At the DFT (PBE) level, a SrAlGeH(11-20) slab in P3m1, no. 156 (d_slab = 8.5 Å) (remark: doubtful: it includes the strain energy of another functional's geometry) shows a surface energy per unit area of 0.8 J m-2. According to DFT (LDA), a 2D form of WSeTe in P63mc, no. 186 (thickness 1 layer) has a computed VBM–CBM gap of 1.5 eV. At the DFT (LDA) level, an InGaSbAs(11-20) slab in R3m, no. 160 (d_slab = 10.8 Å) (remark: doubtful: it includes the strain energy of another functional's geometry) shows a surface energy per unit area of 0.6 J m-2. At the DFT (PBE) level, a ZnSnO3(001) slab in C2/m, no. 12 (d_slab = 12.0 Å) shows an electron affinity (EA) of 6.2 eV. At the DFT (PBEsol) level, SrPbZrRuO6 in I-4, no. 82 shows a ΔE_f of -2.2 eV atom⁻¹. At the DFT (PBE) level, a wurtzite CdSe(10-10) slab (d_slab = 3.7 Å) shows a computed VBM–CBM gap of 1.7 eV. Measurements on bulk CdSe (α, P63mc) find a band gap of 1.74 eV (298 K). At the DFT (PBEsol) level, a (001) film of FeCo3 (about 8 Å thick ({111} on the underlying cubic axes), with Al for the outermost Fe) shows a D(E) averaged from about 0.2 eV below to about 0.2 eV above E_F of 1.178 states/eV per atom, a spin polarization ratio near the Fermi energy of -56.82 % and a maximum local spin moment of 1.538 μB. According to PBE+D3(BJ), a neutral Ti vacancy in beta-TiCl3 in P63/mcm (24-atom cell) has a total magnetic moment per cell of 0.000 μB and a maximum local spin moment of 0.000 μB. According to DFT (PBE), B substituting for Si in HfSiO4 in F-43m (1 in 4) has an energy of substitution of 4.1 eV. At the DFT (PBE) level, a neutral vanadium-site vacancy (v_V) in Ti3V2Si3 in P63/mcm, no. 193 (32-atom simulation cell) shows a D(E) averaged from about 0.4 eV below to about 0.4 eV above E_F of 0.681 states/eV per atom. According to PW91, a GeSiN2O(001) slab in P21, no. 4 (d_slab = 9.6 Å) has an electron affinity (EA) of 3.9 eV. According to DFT (LDA), a neutral titanium-site vacancy (V_Ti) (site 1 of 2) in HfTiSi2 in Pmc21, no. 26 (32-atom simulation cell) has an average nearest-neighbor outward relaxation at the defect site of -0.070 Å and a largest atomic shift in the host crystal of 0.103 Å.